Calculated properties

According to r2SCAN+rVV10, Reuss's bound at 300 K, ZnAl2GeN4 [I-42m, tetragonal] has a Reuss bulk modulus at 300 K by r2SCAN with dispersion forces of 196.8 GPa.
At the r2SCAN+rVV10, Reuss's bound at 300 K level, CdInAsS [R3m, rhombohedral] shows a Reuss bulk modulus at 300 K by r2SCAN with dispersion forces of 59.4 GPa.